r²SCAN gives intermetallic NiAuSnBi in No. 156 a modulus of rigidity of 31 GPa and a Young's modulus of 85 GPa.
r2SCAN+U gives CuNiF5 (copper nickel fluoride) in No. 5 a D_calc of 4.74 g/cm^3.
r²SCAN predicts that CdGa4As4S in R3m has a magnetization M of 0.00 μB per atom.
r2SCAN+rVV10 gives I-Cu2WSe4 a D_calc of 6.32 g/cm^3 and a cohesive energy of the solid of 4.28 eV per atom.
r²SCAN predicts that intermetallic Mn2Ni4AlSn in No. 123 has a calculated band-gap energy of 0.00 eV.
r2SCAN+rVV10 gives Eu3Au2Zn2Sb4 (europium gold zinc antimonide) in No. 164 a modulus of rigidity of 27 GPa and a Young's modulus of 69 GPa.
PBE gives LiMg2MnTe4 in I-42m a D_calc of 3.96 g/cm^3, a formation energy ΔEcp relative to the most competing phases of 105 meV per atom, a cohesive energy of the solid of 2.86 eV per atom and a Fermi-level density of states of 0.65 per eV per atom.
r2SCAN+U predicts that CsMo2F7 in P4/mmm has a D_calc of 4.11 g/cm^3 and a formation energy ΔEcp relative to the most competing phases of 15 meV per atom.
PBE predicts that Cs2TlCrF6 in Fm-3m has an average volume per atom of 20.3 Å³ per atom.
r²SCAN predicts that intermetallic YbLuGa4 in No. 51 has a modulus of rigidity of 33 GPa and a Young's modulus of 85 GPa.
r2SCAN+U+rVV10 gives MnSbF8 in No. 12 a D_calc of 4.30 g/cm^3 and a formation energy ΔEcp relative to the most competing phases of 30 meV per atom.
optB86b-vdW gives tetragonal BiOCl a magnetization M of 0.00 μB per atom.